compound & symmetry & system & functional & remark & result \\
\hline
SiO2/Si(001) & - & Si dangling bond (backed by three Si, a centre of the Pb family) (charge -1; 0.8 Å into the Si from the interface; nearest its centre are Si at 0.0 Å, Si at 2.3 Å and Si at 2.4 Å) in a stack & PBEsol on HSE06 geometries & atoms' shifts narrowly missed their lab check; one small model of the interface & initial-state O 1s binding energy shift due to the defect, for a single atom 4.1 Å from the defect centre -0.32 eV; initial-state Si 2p binding energy shift due to the defect, for a single atom 4.1 Å from the defect centre -0.41 eV \\
an O vacancy with 2 N in place of 2 O beside it near the interface of amorphous HfO2 on monolayer MoS2 & - & 1.1 Å into the amorphous HfO2 from interface 1 & r²SCAN+rVV10 & one site in one model; a metastable level in HSE06; involves a charge at which two N have bonded as N2 or its anion; the defect moves or rebonds away from this site; includes a wider rearrangement of the stack; the same calculation in HSE06 missed its lab check & CTL (+6/+5) referenced to the VBM of single-layer MoS2 1.20 eV; CTL (+5/+4) referenced to the VBM of single-layer MoS2 1.07 eV \\
CoSi & P213, no. 198 & B20 structure, in shear on (001) along [010], other stresses relaxed & RPBE & - & shear stress (true) at 1.4% applied shear strain 1.61 GPa; shear stress (true) at 3.5% applied shear strain 4.02 GPa; shear stress (true) at 7% applied shear strain 7.81 GPa; shear stress (true) at 10.5% applied shear strain 11.1 GPa; shear stress (true) at 14% applied shear strain 13.6 GPa; shear stress (true) at 15.8% applied shear strain 14.2 GPa \\
breaking of the Si–F bond in Si(OH)3-F by aqueous OH⁻ & - & 4 further explicit waters, etchant at 1 mol/L, associative path & B3LYP-D4/C-PCM & this method missed its lab check & free-energy increase ΔG at 25 °C between the two states identified by ωB97M-V as setting the barrier 59.6 kJ/mol \\
vitreous LaAlO3 & - & reaction La-O + H2 → La-H + H-O of one molecule with one La-O bond, at one 2.79 Å bond picked for a low transition state, with the attacked La bonded to 6 O, and the leaving O to 4 La at angles of 87°, 127° and 130° to the bond & r²SCAN+rVV10 & a learned potential made the glass; the attacked bond doesn't fully break & computed zone-center band gap of the transition-state supercell 4.27 eV; computed Γ-point electronic gap of the cell in the reaction's final state 4.27 eV \\
Ge & - & sulfur–oxygen defect pair (S_Ge–O_i), at the measured lattice, charge +1, Cs symmetry, local vibrational mode: the 3rd highest of 3 & PBEsol & the cell may be too small & harmonic vibrational frequency (64-site supercell, single k-point) 294 cm⁻¹ \\
F at a subsurface interstitial site of Cu(111) & - & the most weakly bound atom of an adsorbed layer of 5.9 F atoms/nm² (3 per cell), with the others left on the surface, most stable site 2.15 to 4.3 Å deep & rev-vdW-DF2 & this method missed its lab check on pure metals; a host atom moved far off its site; metastable, as a structure with a displaced host atom lies lower & relative energy vs. surface F 2.76 eV \\
Al3Zr & I4/mmm & free-standing 2.8 nm thick (001) film, D023 structure, 19 atomic layers, both faces Al-terminated and cut 2.14 Å above the next Al/Zr layer & PBEsol on rescaled r²SCAN geometries & this method missed its lab check on elements' work functions & work function 4.19 eV \\